formula & space group & system & method & remark & result \\
\hline
diamond cubic Si & Fd-3m & Hf in an interstitial position, charge 0, spin 1, about C3v symmetry, nucleus: Si with 4 Si at 2.31 to 2.46 Å and 1 Hf at 2.52 Å, 2.52 Å from the atom with the most spin, mean of 3 alike & r2SCAN on HSE06 geometries & the ground state is unsure; sensitive to the k-mesh; the isotropic part lacks core polarization & ²⁹Si isotropic hf coupling (A_xx + A_yy + A_zz)/3 -9.59 MHz; ²⁹Si anisotropic hyperfine parameter b (with A∥ = a + 2b) -1.34 MHz \\
aqueous species SnCl3(OH)²⁻ & - & four-coordinate seesaw, total spin 0 & B3LYP-D4/C-PCM with no outer waters & - & largest harmonic vibrational wave number ν̃ 3734 cm⁻¹ \\